Calculated properties

AlGeSe3 (R-3) was studied in G₀W₀@r2SCAN (with r2SCAN's spin-orbit coupling added), where its calculated lowest direct energy gap at the G0W0 level including spin–orbit interaction equals 2.61 eV and its calculated ΔE_g (direct minus fundamental, SOC-corrected G0W0) equals 0.34 eV.

BOF (boron oxyfluoride) (Pbca, #61) was studied in G₀W₀@r2SCAN, where its calculated lowest direct energy gap at the G0W0 level including spin–orbit interaction equals 13.41 eV and its calculated ΔE_g (direct minus fundamental, SOC-corrected G0W0) equals 0.00 eV.